Computed values

A (111)-oriented surface of La$_2$Rh$_5$B$_4$ [Fmmm] (half a plane of Rh termination above La) was studied in r²SCAN, where its outward relaxation of surface Rh atoms relative to the slab center equals -0.16 Å. A (010)-oriented surface of Fe$_{10}$O$_{11}$ [P-1] (half a plane of O termination above Fe and O) was studied in r²SCAN+U, where its outward relaxation of surface O atoms relative to the slab center equals -0.19 Å. Within r²SCAN, a (0001)-oriented surface of NiAs-type vanadium phosphide [P6$_3$/mmc] (half a plane of P termination above V) is found to have an outward relaxation of surface P atoms relative to the slab center of -0.04 Å. A (101)-oriented surface of GdFe$_2$Si$_2$ [I4/mmm] (half a plane of Gd termination above Fe) was studied in r²SCAN, where its outward relaxation of surface Gd atoms relative to the slab center equals -0.25 Å. A (111)-oriented surface of antiperovskite Yb$_3$SnO [Pm-3m] (half a plane of O termination above Yb$_3$Sn) was studied in r²SCAN, where its outward relaxation of surface O atoms relative to the slab center equals -0.39 Å. A (001)-oriented surface of KNa$_2$P$_3$O$_9$ [P-1] (O termination above 2 O) was studied in r²SCAN, where its outward relaxation of surface O atoms relative to the slab center equals -0.12 Å. A (100)-oriented surface of BaTeF$_6$ [Fdd2] (F termination above F and Ba) was studied in r²SCAN, where its outward relaxation of surface F atoms relative to the slab center equals -0.12 Å. The (131) surface of Ti6C5 [C2/m] (ending in Ti6C5 over Ti6C5) was studied in r²SCAN, where its outward relaxation of surface Ti atoms relative to the slab center equals -0.08 Å and its outward relaxation of surface C atoms relative to the slab center equals 0.03 Å. Within r²SCAN, the (100) surface of LiScSiO4 [Pnma] (ending in Sc over 2 O) is found to have an outward relaxation of surface Sc atoms relative to the slab center of -0.35 Å. A (10-17)-oriented surface of BiSiSe$_3$ [R-3] (Se termination above Se (out of SiSe), Si (out of SiSe), BiSe and Se) was studied in r²SCAN+rVV10, where its outward relaxation of surface Se atoms relative to the slab center equals -0.01 Å. Within r²SCAN, a (110)-oriented surface of MgRu$_2$Ga$_2$ [P4/mbm] (half a plane of Mg termination above Ru) is found to have an outward relaxation of surface Mg atoms relative to the slab center of -0.12 Å. A (010)-oriented surface of Ba$_3$SiI$_2$ [Fddd] (Ba termination above BaSiI$_2$) was studied in r²SCAN+rVV10, where its outward relaxation of surface Ba atoms relative to the slab center equals -0.22 Å. Within r²SCAN+rVV10, a (0001)-oriented surface of 3R graphite (carbon) (C termination above C) is found to have an outward relaxation of surface C atoms relative to the slab center of 0.00 Å. Within r²SCAN, a (100)-oriented surface of Ti$_5$CuSb$_2$ [I4/mcm] (Ti termination above Sb) is found to have an outward relaxation of surface Ti atoms relative to the slab center of -0.40 Å. The (110) surface of Gd2Au2Sn [P4/mbm] (ending in half a plane of Sn over Gd) was studied in r²SCAN, where its outward relaxation of surface Sn atoms relative to the slab center equals -0.29 Å. Within r²SCAN, a (112)-oriented surface of lanthanum platinum borocarbide [I4/mmm] (B termination above LaPt$_2$C) is found to have an outward relaxation of surface B atoms relative to the slab center of -0.21 Å.